Calculated properties

NaCsTe [#129], hole-type charge carriers by HSE06 + SOC -> thermoelectric power at 900 K and a carrier density of 1e+18 cm⁻³ 674 μV K⁻¹, thermoelectric power at 900 K and a carrier density of 1e+19 cm⁻³ 476 μV K⁻¹, thermoelectric power at 900 K and a carrier density of 1e+20 cm⁻³ 286 μV K⁻¹, thermoelectric power at 900 K and a carrier density of 1e+21 cm⁻³ 143 μV K⁻¹